Within ωB97M-V/SMD//B3LYP-D4 with no outer waters, the aqueous species PbF3⁻ (trigonal-pyramidal geometry, singlet state) is found to have an IAO partial charge of Pb of 1.30 e and an average F ligand charge (IAO) of -0.77 e.
lone aluminum atom on a free-standing one-layer 1T-HfS2 membrane with one missing S atom in the top face (as adsorbed, bottom-side approach) was studied in r²SCAN+rVV10 (remark: this method missed its lab check), where its z coordinate relative to the sheet's mid-plane equals -3.08 Å.
polar orthorhombic (Pca21) HfO2 with Ce on 25% of the cation sites (stress-free, one quasi-random Hf24Ce8O64 cell, uniform polarization reversal with oxygen crossing the cation planes, through Pbcm) was studied in DFT (LDA) (remark: the same calculation in r2SCAN+rVV10 missed its lab check; real films switch at far lower fields), where its Ec,int from the path's maximum slope, forward direction equals 15.4 MV/cm and its Ec (intrinsic, max. path slope, backward) equals 15.3 MV/cm.
Within LAK + defect scattering theory, the point defect Ar_Si in MoSi2 in I4/mmm (remark: not checked against measurements; only the initial slope, as a whole at.% may add far less; may not be converged with the cell's size) is found to have a Δρ0,avg/c in the dilute limit of 272 μΩ cm per at.%.
Within DFT (r2SCAN), interstitial Co (Co_i) diffusion in zinc-blende SiC (path: the lowest for long-range travel, charge 0) (remark: not checked against measurements) is found to have a migration energy of 2.54 eV, a pressure derivative of the migration barrier, dE_m/dP of 4.6 Å^3, a dE_m/dε for in-plane biaxial strain, (001) plane (ε > 0 in tension, min. over orientations) of -147 meV/%, a maximum ∂Em/∂ε_biax over orientations, (001) plane, tensile strain positive of -59 meV/%, a lowest (signed) strain coefficient of the migration energy among orientations, under uniaxial tension along [110] of -115 meV/% and a max. dE_m/dε over orientations (uniaxial stress ∥ [110], tensile ε > 0) of 22 meV/%.
One H2 molecule in InGaZnO4 in the amorphous state (closest guest–host pair H···O at 1.95 Å, in one cell's bottleneck, bounded by a ring of 3 Ga, 1 In and 4 O and centred 1.88 Å from the nearest atom of the glass without the guest) was studied in rev-vdW-DF2 on r²SCAN+rVV10 geometries (remark: not checked against measurements; a learned potential made the glass; for the intact gas, which may also react with the glass), where its activation energy for permeation, from the gas phase to the top of the easiest path through the glass equals 1.69 eV and its activation energy for diffusion, from the most stable site to the top of the easiest path through the glass equals 1.71 eV.
NH3 adsorption on the bare tetragonal-phase SrTiO3(001) slab, SrO termination (not dissociated, surface concentration 0.83E14 cm-2) was studied in HSE06-D3//r²SCAN+rVV10 (remark: the real surface's reconstruction is left out), where its adsorption energy (negative if bound) equals -0.78 eV.
The recoil ejection of H from the surface of α-cristobalite SiO2(101) with 2.4 OSiMe3 and 2.4 OH per nm² (PKA: outermost H with 1 H–C bond to the surface, E_PKA = 5.152 eV, direction: outward normal, cell: 1.63 nm², temperature: 0 K, one trajectory) was studied in r²SCAN molecular dynamics, where its H restoring force (t = 1.83 fs) equals 4.47 eV/Å, its H restoring force (t = 4.37 fs) equals 2.60 eV/Å, its H restoring force (t = 8.33 fs) equals 0.89 eV/Å, its H restoring force (t = 13.99 fs) equals 0.25 eV/Å and its H restoring force (t = 20.91 fs) equals 0.04 eV/Å.
Within r²SCAN+rVV10, Y-doped wurtzite GaN with Y on 8.33% of cation sites (film orientation (0001), +1% biaxial strain, single quasi-random Ga44Y4N48 supercell, lowest unconstrained path located for switching 48 formula units) (remark: not checked against measurements) is found to have a ΔEsw (switching barrier) of 96.0 meV per formula unit.
the loss of one H atom from adsorbed CCHCHCHCHC to the Ir(111) surface, leaving CCHCHCHCC* and H* was studied in RPBE//rev-vdW-DF2 (remark: not checked against measurements), where its reaction energy at infinite separation of the adsorbed species equals 0.12 eV.
Within ωB97M-V//r²SCAN+rVV10, W(CO)6 adsorbed on β-Si3N4(0001) with 6.0 OH and 6.0 NH per nm² (coverage 0.67 per nm², intact) (remark: not checked against measurements; the surface is metastable, as it has a lower form) is found to have an adsorption energy (negative if bound) of -0.71 eV.
Within HSE06 + Boltzmann transport with a constant mean free path, WCoP in Pnma (r2SCAN cell and atomic positions, with c > a > b) (remark: not checked against measurements) is found to have a Δρ⊥/ρ0 (orbital, averaged over three axes, Bλ = 100 T·nm) of 1.7 %, a Δρ⊥/ρ0 (orbital, averaged over three axes, Bλ = 1000 T·nm) of 44 %, a longitudinal Lorentz-force magnetoresistance Δρ/ρ0 (three-axis mean, B × mean free path = 100 T nm) of 0.53 % and a longitudinal Lorentz-force magnetoresistance Δρ/ρ0 (three-axis mean, B × mean free path = 1000 T nm) of 11 %.
Within RPBE, Li2PtGa in F-43m (remark: not checked against measurements) is found to have an electron-phonon coupling constant λ of 0.431, a λtr of 0.439 and a logarithmic average phonon frequency ω_log of 12.0 meV.
the net ALD reaction TiCl4(g) + 4 SiH3N(CH3)2(g) → TiSi2(s) + 8 H2(g) + 2 SiCl2(g) + 4 CH3NCH2(g) was studied in RPBE//rev-vdW-DF2 (remark: this method missed its lab check, putting depositions too far uphill), where its ΔEel for the reaction equals 7.69 eV, its free energy of reaction, ΔGr, at 200 °C and a partial pressure of 1 bar for each gas equals 1.22 eV, its free energy of reaction, ΔGr, at 300 °C and a partial pressure of 1 bar for each gas equals 0.08 eV and its free energy of reaction, ΔGr, at 400 °C and a partial pressure of 1 bar for each gas equals -1.06 eV.
Ti-for-Se substitution in a freestanding 2H-phase MoSe2 monolayer was studied in hybrid DFT (HSE06) (remark: not checked against measurements), where its formation energy when neutral (from hcp Ti and solid Se) equals 2.37 eV.
Within DFT (r2SCAN), a Ga atom (bonded to 5 O; to 4 O without the defect; 3.70 Å from the defect) at an O vacancy holding one H (charge +1; as H on metal; the missing O was bonded to 3 Ga; nearest metals Ga at 1.8 Å, Ga at 2.0 Å, Ga at 2.3 Å, Ga at 3.3 Å and Zn at 3.4 Å) in gallium zinc oxide (amorphous, 2 Ga per 1 Zn) (remark: such values missed their lab check; a learned potential made the glass) is found to have a ⁷¹Ga quadrupolar coupling constant C_Q of -15.9 MHz and a ηQ of 0.58.
Within DFT (r2SCAN), an O atom (bonded to 2 Ga and 1 Zn; 3.19 Å from the defect) at an O vacancy (charge 0; the missing O was bonded to 2 In and 2 Zn; nearest metals Zn at 1.7 Å, In at 2.0 Å, Zn at 2.3 Å, In at 2.5 Å and In at 3.2 Å) in amorphous In-Ga-Zn-O (In:Ga:Zn = 3:1:2) (remark: such values missed their lab check; a learned potential made the glass; it may ionize in a larger cell) is found to have a ¹⁷O C_Q of 5.34 MHz and a ηQ of 0.26.
Within B2GP-PLYP-D3(BJ)//ωB97X-D3(BJ), gaseous Ni(CO)3(PF3) (name: tricarbonyl(trifluorophosphine)nickel) (remark: not checked against measurements; the double hybrid and the other functionals disagree) is found to have an ionisation energy (vertical) of 10.70 eV and a first adiabatic ionization energy of 10.22 eV.
Within r²SCAN+rVV10, the reaction Zn* + F* + SiCl4(g) → ZnCl* + SiFCl3(g) at a top Zn atom (originally bonded to 4 F and 1 O) on fluorinated wurtzite ZnO(10-10), with 11.9 F per nm² (1.34 nm² cell) (remark: not checked against measurements; the surface is metastable, as it has a lower form) is found to have a reaction energy ΔE for taking up the ligand of -1.12 eV.
The point defect V_Ru^0 in RuO2 in P42/mnm (with pure ruthenium as the reservoir for the removed atom) was studied in RPBE on rescaled r²SCAN geometries (remark: not checked against measurements; run without spin, though r2SCAN would give the crystal moments), where its formation enthalpy equals 2.35 eV.
Within vdW-DF2, CO/NiSi(010), clean surface, Pnma setting (b shortest) (not dissociated, surface concentration 0.89E14 cm-2) (remark: not checked against measurements; the thin slab distorts; the surface is metastable, as it has a lower form) is found to have an adsorption energy (negative if bound) of -0.83 eV.
the fourth transition state in the aqueous cleavage of the Si-O bond of SiF3-OGe(OH)3 (a cluster model of SiGe's oxide) by HF (3 further explicit waters, etchant at 1 mol/L, associative path; at this point: H transfer) was studied in B3LYP-D4/C-PCM, where its silicon–oxygen separation along the bond to the leaving group equals 1.994 Å and its abs(ν_imag) equals 471 cm-1.
(1,3-cyclohexadiene)(p-cymene)ruthenium adsorbed on H-capped silicon (100)-(2×1) surface, one H on each atom of the dimers (surface cell area 1.18 nm²) was studied in transition-state theory on rev-vdW-DF2//r²SCAN+rVV10 (remark: not checked against measurements; crowded by its periodic images), where its Arrhenius activation energy of molecular desorption at 250 °C equals 0.64 eV, its log10 of the rate constant for non-dissociative desorption in s⁻¹ at 150 °C equals 10.6, its log10 of the rate constant for non-dissociative desorption in s⁻¹ at 250 °C equals 12.1 and its log10 of the rate constant for non-dissociative desorption in s⁻¹ at 350 °C equals 13.1.
A Si dangling bond (backed by three Si) (charge 0; spin moment 1 μB; 0.7 Å into the Si from the Si/SiO2 interface at the channel's lower face; nearest its centre are Si at 0.0 Å, Si at 2.3 Å and Si at 2.3 Å) in a stack of film of HfO2 on SiO2-covered Si(001) was studied in PBEsol on HSE06 geometries (remark: atoms' shifts narrowly missed their lab check; one small model of the interface), where its defect-induced initial-state Si 2p core-level shift for one atom 0.0 Å from the defect center equals 0.25 eV, its defect-induced ΔEB(Si 2p) (initial state, averaged over 2 atoms 2.3 Å from the defect center) equals 0.08 eV, its defect-induced initial-state Si 2p core-level shift for one atom 2.4 Å from the defect center equals -0.03 eV, its defect-induced ΔEB(Si 2p) (initial state, averaged over 2 atoms 3.4 Å from the defect center) equals 0.04 eV, its defect-induced initial-state O 1s core-level shift for one atom 3.5 Å from the defect center equals -0.03 eV and its defect-induced ΔEB(O 1s) (initial state, averaged over 3 atoms 3.6 Å from the defect center) equals -0.04 eV.